Calculated properties

Formula, Case, Functional, Walk-off of the best phase-matched direction at 800 nm [degrees], Birefringence at 800 nm, Shortest phase-matched harmonic [nm]
ferroelectric NaNO2, wavelength: 800, "crystal optics for second-harmonic generation (r²SCAN+rVV10's bands, shifted to HSE06's gap)", 9.4, 0.242, 291